* calcite LuBO3 (space group R-3c), temperature: 300: Boltzmann equation in r²SCAN lattice thermal conductivity (κxx + κyy + κzz)/3 at 300 K in r2SCAN 8.8 W m-1 K-1, r2SCAN BTE phonon thermal conductivity κph in the direction of poorest heat conduction at 300 K 8.55 W m-1 K-1, κph anisotropy ratio (max/min, 300 K, r2SCAN-BTE) 1.10, mean phonon Γ/ω at 300 K (r2SCAN BTE) 1.7 %, coherence fraction κC/(κP + κC) at 300 K from r2SCAN BTE calculations 3 %
* monoclinic AsGa2H3P2SeZn (space group Pm): HSE06 magnetic moment 0.0 μB/atom
* rhombohedral IY (space group R-3m): r²SCAN+rVV10, from the optical spectrum ωp,intra 1.41 eV
* orthorhombic Ba2BrGe (space group Pnma): r²SCAN+rVV10 magnetic moment 0.2 μB/atom